Computed values

wurtzite gallium mononitride in P63mc, hexagonal, nearest-neighbor Ca_{Ga}–Fe_{Ga} pair, lowest formation energy configuration for each q / DD-r2SCAN (remark: not checked against measurements) / relaxation volume (charge +1, Fermi level at the valence band top): 11.6 Å³ / relaxation volume (charge +1, Fermi level at the conduction band bottom): 17.6 Å³ / slope of the formation energy with tensile biaxial strain in the (001) plane (charge +1, Fermi level at the valence band top): -314 meV/% / slope of the formation energy with tensile strain under uniaxial stress along [100] (charge +1, Fermi level at the valence band top, minimum over orientations): -112 meV/% / slope of the formation energy with tensile strain under uniaxial stress along [100] (charge +1, Fermi level at the valence band top, maximum over orientations): -103 meV/%
alpha-calcium difluoride, nearest-neighbor La_{Ca}–v_{Ca} pair, lowest formation energy configuration for each q / r2SCAN meta-GGA (remark: not checked against measurements) / relaxation volume (charge 0): 14.9 Å³
monoclinic gallia, nearest-neighbor Ca_{Ga}–Ge_{Ga} pair, lowest formation energy configuration for each q / HSEsol (remark: not checked against measurements) / relaxation volume (charge 0): 10.8 Å³ / slope of the formation energy with tensile biaxial strain in the (001) plane (charge 0): -206 meV/% / slope of the formation energy with tensile strain under uniaxial stress along [100] (charge 0): -45 meV/%
3C-SiC in F-43m, Te on Si's site next to a vacancy of Si, in the lowest form on its migration path / DFT (PBEsol) (remark: a rival form or path lies close; not checked against measurements) / relaxation volume (charge +1, Fermi level at the valence band top): -2.0 Å³ / relaxation volume (charge +1, Fermi level at the conduction band bottom): -2.6 Å³
m-hafnium dioxide, nearest-neighbor N_{O}–Ta_{Hf} pair, lowest formation energy configuration for each q / HSE06 hybrid DFT (remark: not checked against measurements) / relaxation volume (charge 0): -2.4 Å³ / slope of the formation energy with tensile biaxial strain in the (001) plane (charge 0): 62 meV/% / slope of the formation energy with tensile strain under uniaxial stress along [100] (charge 0): 16 meV/%
alpha-aluminium oxide, nearest-neighbor Ga_{Al}–v_{O} pair, lowest formation energy configuration for each q / HSE06 hybrid DFT (remark: not checked against measurements) / relaxation volume (charge +2, Fermi level at the valence band top): 6.4 Å³ / relaxation volume (charge +2, Fermi level at the conduction band bottom): 22.9 Å³ / slope of the formation energy with tensile biaxial strain in the (001) plane (charge +2, Fermi level at the valence band top): -12 meV/% / slope of the formation energy with tensile strain under uniaxial stress along [100] (charge +2, Fermi level at the valence band top, minimum over orientations): -13 meV/% / slope of the formation energy with tensile strain under uniaxial stress along [100] (charge +2, Fermi level at the valence band top, maximum over orientations): 2 meV/%
elemental silicon-I, nearest-neighbor Se_{Si}–Zn_{Si} pair, lowest formation energy configuration for each q / HSE06 hybrid DFT / relaxation volume (charge 0): 6.5 Å³ / slope of the formation energy with tensile biaxial strain in the (001) plane (charge 0): -50 meV/% / slope of the formation energy with tensile strain under uniaxial stress along [110] (charge 0, minimum over orientations): -26 meV/% / slope of the formation energy with tensile strain under uniaxial stress along [110] (charge 0, maximum over orientations): -20 meV/%
NbAl3 in I4/mmm, Al migration by the vacancy mechanism, self-diffusion / r2SCAN meta-GGA / relaxation volume (in the lowest state): -2.3 Å³ / relaxation volume (at the transition state): -0.8 Å³
argutite (germanium oxide), nearest-neighbor Sb_{Ge}–v_{Ge} pair, lowest formation energy configuration for each q / HSEsol (remark: not checked against measurements) / relaxation volume (charge -2, Fermi level at the valence band top): 11.6 Å³ / relaxation volume (charge -2, Fermi level at the conduction band bottom): -5.1 Å³
HfZrO4 in Pc, C on O's site next to C on O's site, an ordered alloy, in its lowest form at each charge / r2SCAN meta-GGA (remark: not checked against measurements) / relaxation volume (charge -2, Fermi level at the valence band top): 7.1 Å³ / relaxation volume (charge -2, Fermi level at the conduction band bottom): 3.0 Å³ / slope of the formation energy with tensile biaxial strain in the (001) plane (charge -2, Fermi level at the valence band top): -20 meV/% / slope of the formation energy with tensile strain under uniaxial stress along [100] (charge -2, Fermi level at the valence band top): -42 meV/%
alpha-quartz silicon(IV) oxide in P3221, trigonal, nearest-neighbor C_{O}–N_{O} pair, lowest formation energy configuration for each q / DD-r2SCAN (remark: depends on the cell's size; not checked against measurements) / relaxation volume (charge 0): -16.4 Å³
zinc-blende indium monophosphide, Sn_{i}, at the global minimum of its migration energy profile / HSE06 hybrid DFT (remark: a rival form or path lies close; the same calculation in r2SCAN missed its lab check) / relaxation volume (charge 0): 35.4 Å³
titanium(III) nitride in Fm-3m, cubic, P_{i}, lowest-energy site, P kicks out N and occupies its site, P coordinated by 6 Ti and 2 N, host N displaced off-lattice / r2SCAN meta-GGA (remark: rough, from a coarse k-mesh) / relaxation volume: 23.1 Å³
cubic zinc(II) sulfide, Au_{Zn}, lowest formation energy configuration for each q / HSE06 hybrid DFT (remark: not checked against measurements) / relaxation volume (charge 0): 5.3 Å³ / slope of the formation energy with tensile biaxial strain in the (001) plane (charge 0, minimum over orientations): -77 meV/% / slope of the formation energy with tensile biaxial strain in the (001) plane (charge 0, maximum over orientations): 8 meV/% / slope of the formation energy with tensile strain under uniaxial stress along [110] (charge 0, minimum over orientations): -47 meV/% / slope of the formation energy with tensile strain under uniaxial stress along [110] (charge 0, maximum over orientations): 9 meV/%
CuAl in C2/m, Cl at a vacancy of Cu near Cu on Al's site, replacing one 2d Al atom, cell with β = 125° / r2SCAN meta-GGA / relaxation volume (240-site supercell): 10.4 Å³ / distance from the defect atom to the nearest Al atom: 2.27 Å / Bader charge of the Cl defect atom: -1.02 e
zinc-blende boron nitride, nearest-neighbor O_{N}–Si_{B} pair, lowest formation energy configuration for each q / r2SCAN meta-GGA (remark: not checked against measurements) / relaxation volume (charge 0): 9.2 Å³ / slope of the formation energy with tensile biaxial strain in the (001) plane (charge 0, minimum over orientations): -470 meV/% / slope of the formation energy with tensile biaxial strain in the (001) plane (charge 0, maximum over orientations): -121 meV/% / slope of the formation energy with tensile strain under uniaxial stress along [110] (charge 0, minimum over orientations): -308 meV/% / slope of the formation energy with tensile strain under uniaxial stress along [110] (charge 0, maximum over orientations): 8 meV/%
Ta in Im-3m, interstitial N, most stable site, N next to 6 Ta / r2SCAN meta-GGA (remark: rough, from a coarse k-mesh) / relaxation volume: 6.9 Å³
cubic zinc monoselenide, nearest-neighbor N_{Se}–v_{Se} pair, lowest formation energy configuration for each q / HSE06 hybrid DFT (remark: not checked against measurements) / relaxation volume (charge -1, Fermi level at the valence band top): -52.5 Å³ / relaxation volume (charge -1, Fermi level at the conduction band bottom): -64.1 Å³ / slope of the formation energy with tensile biaxial strain in the (001) plane (charge -1, Fermi level at the valence band top, minimum over orientations): 144 meV/% / slope of the formation energy with tensile biaxial strain in the (001) plane (charge -1, Fermi level at the valence band top, maximum over orientations): 188 meV/% / slope of the formation energy with tensile strain under uniaxial stress along [110] (charge -1, Fermi level at the valence band top, minimum over orientations): 35 meV/% / slope of the formation energy with tensile strain under uniaxial stress along [110] (charge -1, Fermi level at the valence band top, maximum over orientations): 122 meV/%
zircon (ZrSiO4), nearest-neighbor Al_{Si}–P_{Si} pair, lowest formation energy configuration for each q / DD-r2SCAN (remark: not checked against measurements) / relaxation volume (charge +1, Fermi level at the valence band top): 3.6 Å³ / relaxation volume (charge +1, Fermi level at the conduction band bottom): 7.9 Å³
Si2N2O in Cmc21, Al on Si's site next to P on Si's site, in its lowest form at each charge / DD-r2SCAN (remark: not checked against measurements) / relaxation volume (charge 0): 1.5 Å³ / slope of the formation energy with tensile biaxial strain in the (001) plane (charge 0): -34 meV/% / slope of the formation energy with tensile strain under uniaxial stress along [100] (charge 0): -23 meV/%
cubic BAs in F-43m, C on As's site next to a vacancy of B, in its lowest form at each charge / HSE06 hybrid DFT (remark: not checked against measurements) / relaxation volume (charge 0): -12.5 Å³ / slope of the formation energy with tensile biaxial strain in the (001) plane (charge 0): 173 meV/% / slope of the formation energy with tensile strain under uniaxial stress along [110] (charge 0, minimum over orientations): 42 meV/% / slope of the formation energy with tensile strain under uniaxial stress along [110] (charge 0, maximum over orientations): 127 meV/%
carbon in Fd-3m, cubic, Pd_{C}, lowest formation energy configuration for each q / HSE06 hybrid DFT (remark: the spin is unsure) / relaxation volume (charge 0): 12.6 Å³ / slope of the formation energy with tensile biaxial strain in the (001) plane (charge 0): -650 meV/% / slope of the formation energy with tensile strain under uniaxial stress along [110] (charge 0, minimum over orientations): -373 meV/% / slope of the formation energy with tensile strain under uniaxial stress along [110] (charge 0, maximum over orientations): -271 meV/%
zinc-blende GaAs in F-43m, Be on Ga's site next to interstitial H, in its lowest form at each charge / HSE06 hybrid DFT / relaxation volume (charge 0): -1.3 Å³ / slope of the formation energy with tensile biaxial strain in the (001) plane (charge 0): 7 meV/% / slope of the formation energy with tensile strain under uniaxial stress along [110] (charge 0, minimum over orientations): -10 meV/% / slope of the formation energy with tensile strain under uniaxial stress along [110] (charge 0, maximum over orientations): 17 meV/%
hexagonal lanthanum(III) oxide in P-3m1, trigonal, nearest-neighbor Al_{La}–Ge_{La} pair, lowest formation energy configuration for each q / DD-r2SCAN (remark: depends on the cell's size; not checked against measurements) / relaxation volume (charge -3, Fermi level at the valence band top): 8.9 Å³ / relaxation volume (charge -3, Fermi level at the conduction band bottom): 7.5 Å³ / slope of the formation energy with tensile biaxial strain in the (001) plane (charge -3, Fermi level at the valence band top): -122 meV/% / slope of the formation energy with tensile strain under uniaxial stress along [100] (charge -3, Fermi level at the valence band top, minimum over orientations): -91 meV/% / slope of the formation energy with tensile strain under uniaxial stress along [100] (charge -3, Fermi level at the valence band top, maximum over orientations): 11 meV/%